cubic NbNi4Rh [F-43m, cubic] / DFT-r2SCAN / E_f: -0.26 eV atom⁻¹
orthorhombic Ni2HfSi [Pnma, orthorhombic] / DFT-PBEsol / cell volume per atom: 13.2 Å3/atom
orthorhombic Lu2Cu2O5 (1 1 0) [Pna2_1, orthorhombic] / DFT-r2SCAN / specific surface energy: 1.20 J m⁻²
cubic AgAu7 (3 3 1) [Fm-3m, cubic] / r²SCAN+rVV10 / specific surface energy: 1.38 J m⁻²
orthorhombic ThWGe2 (1 1 2) [Pnma, orthorhombic] / r²SCAN+rVV10 (remark: perhaps lowered by a distortion) / specific surface energy: 1.38 J m⁻²
Ca3PbSe4 [Pmmm] / DFT-r2SCAN / cell volume per atom: 27.1 Å3/atom
La3Al5O12 garnet, Zn interstitial (Zn_i) / the study of a defect (r²SCAN, against HSE06's band edges, with one trapped carrier's self-interaction removed) / defect formation energy (DFE) with EF at the center of the band gap, under defect-favoring growth conditions: 1.74 eV / energy to form the interstitial from its elemental reservoir at a mid-gap Fermi level: 1.74 eV
trigonal CoNiAs2 [P-3m1, trigonal] / DFT-r2SCAN (remark: the magnetic order is undecided) / largest local moment: 0.38 μB / magnetic polarization J: 0.00 T / Fermi-level spin polarization magnitude: 0.00 % / lowest energy among non-FM spin configurations, referenced to FM: -4 meV per magnetic atom
monoclinic Nb5Mo5Si6 [Cm, monoclinic] / DFT-r2SCAN / volumetric mass density: 7.66 g/cm3 / E_compound − E_competing phases: 60 meV per atom / crystal binding energy relative to isolated atoms: 6.03 eV atom⁻¹ / density of states at the Fermi level: 0.57 per eV per atom
monoclinic Cu2In2TeS3 [C2, monoclinic], Ag interstitial (Ag_i) / the study of a defect (r²SCAN, against HSE06's band edges) / defect formation energy (DFE) with EF at the center of the band gap, under defect-favoring growth conditions: 1.38 eV / energy to form the interstitial from its elemental reservoir at a mid-gap Fermi level: 1.35 eV
hexagonal Hf2GeN [P6_3/mmc, hexagonal], Cl interstitial (Cl_i) / DFT-r2SCAN (remark: with the framework broken) / Cl–host binding energy for a single guest atom: -1.58 eV
orthorhombic Sr2SnBi2 [Immm, orthorhombic] / DFT-r2SCAN / shear elastic modulus: 21 GPa / elastic modulus: 53 GPa
hexagonal Na2Rh12Sb7 [P-6, hexagonal] / DFT-r2SCAN / volumetric mass density: 9.42 g/cm3 / E_compound − E_competing phases: -3 meV per atom / crystal binding energy relative to isolated atoms: 4.51 eV atom⁻¹ / density of states at the Fermi level: 0.41 per eV per atom
alacranite (As8S9), gap: G0W0, wavelength: 589, thickness: 500 / G0W0 from r²SCAN / calculated G0W0 band gap used for the scissor correction of the spectrum: 2.84 eV
La2NiSb [Pnma], (101) surface / r²SCAN+rVV10 / work function Φ: 3.60 eV
tetragonal La2MoO5 [P4/m, tetragonal] / r²SCAN+U / shear elastic modulus: 50 GPa / elastic modulus: 132 GPa
monoclinic C4O8N8Cl4 [P2_1/c, monoclinic] / r²SCAN+rVV10 / volumetric mass density: 2.16 g/cm3 / E_compound − E_competing phases: 821 meV per atom / crystal binding energy relative to isolated atoms: 3.97 eV atom⁻¹
orthorhombic TmFeAl [Amm2, orthorhombic] / DFT-r2SCAN / bulk modulus B0: 90 GPa
triclinic Pt(CH5N)2(C5H6ON3)2·4H2O [P-1, triclinic], Ir at the Pt position (IrPt) / derived from HSE06, and from the study of a defect (r²SCAN+rVV10, against HSE06's band edges) / ΔE between dopant acceptor level EA and nearest band edge: 1.27 eV
orthorhombic Mn5Al (1 0 0) [Cmmm, orthorhombic] / DFT-r2SCAN / specific surface energy: 1.67 J m⁻²
Tl3GdBr6 [C2], (110) surface / r²SCAN+rVV10 / specific surface energy: 0.17 J m⁻²
orthorhombic Ba2ZrO4 [Pbam, orthorhombic] / DD-r²SCANH with spin-orbit coupling / minimum direct energy gap less the fundamental gap with the dielectric-dependent hybrid DD-r²SCANH: 0.11 eV
rhombohedral Sc3Rh4Zn (10-11) [R-3m, rhombohedral] / DFT-r2SCAN / work function Φ: 3.79 eV
rhombohedral ScAl(BO3)2 [R-3, rhombohedral] / DFT-r2SCAN / shear elastic modulus: 112 GPa / elastic modulus: 284 GPa
monoclinic SiCCl3F3 [C2/m, monoclinic] / r²SCAN+rVV10 / hole polaron level depth (ε_pol − E_VBM): 2.65 eV / stabilisation energy of the self-trapped hole relative to the delocalised hole: 0.829 eV
Ca2Pd2Bi [Immm] / DFT-r2SCAN (remark: with spin-orbit coupling) / E_compound − E_competing phases: 55 meV per atom
rhombohedral Gd2LuNi9 [R3m, rhombohedral] / r²SCAN, from the Fermi surface / ⟨ωp⟩: 2.41 eV
monoclinic Hf5O2 (2 0 -1) [C2/c, monoclinic] / r²SCAN+rVV10 / work function Φ: 4.35 eV
In2Si2O7 [C2/m] / B3LYP / calculated direct gap Eg^dir: 4.89 eV / volumetric mass density: 4.90 g/cm3 / E_compound − E_competing phases: -1 meV per atom [expt.: density = 5112 kg/m³]
monoclinic Ti2W2C3 [C2/m, monoclinic] / DFT-r2SCAN / E_f: -0.58 eV atom⁻¹
MgCdSn2P4 [I-4] / HSE06 with spin-orbit coupling where it matters, averaged at 300 K, over all directions / avg. mh* at the HSE06 level: 0.59 m₀
rhombohedral Pb4Bi2S7 [R-3m, rhombohedral] / G0W0 with spin-orbit coupling / calculated energy band gap: 0.65 eV